DFT results

r2SCAN+rVV10 predicts that the Mo monomer on Cu(111) with a quarter of the first-layer atoms replaced by Zn (remark: not checked against measurements; the added element's arrangement is assumed) has a lowest hopping diffusion barrier of 0.196 eV.